Crystal & Symmetry & Functional & Result \\
\hline
PrNi$_{2}$Bi$_{2}$ & P4/nmm, tetragonal & r2SCAN & bandwidth of hyperbolic dispersion 0.00 eV; C*$_{ab}$ 10; CIELAB lightness 77; a* -1; b* 10; lowest plasma energy ħω_p over all polarisations 3.19 eV \\
Sc$_{2}$TiN$_{2}$ & Immm, orthorhombic & r2SCAN & shear modulus 99 GPa; Young's modulus E 249 GPa \\